{"compound": "Sr5BeNb36O96", "space_group": "Pm", "method": "r²SCAN", "magnetic moment per atom [μB/atom]": 0.00}